formula & case & theory & remark & net Bader charge on the adsorbate [e] & work function change on adsorption [eV] & highest harmonic wavenumber of the adsorbate [cm-1] \\
\hline
H2O2 adsorbed on O-precovered Ir(111) with 9.7 O atoms per nm² & 1.03 nm² cell & rev-vdW-DF2 & the layer rearranges into a higher form than its reference, and a lower one may exist; the search may have missed a lower arrangement of the layer & 0.10 & -0.18 & 3461 \\
Ru(CH2CHCH2)2(cod) adsorbed on Ru(0001) precovered with 7.5 O per nm² & 1.59 nm² cell, cod: 1,5-cyclooctadiene & rev-vdW-DF2 & - & 0.37 & -1.63 & 3142 \\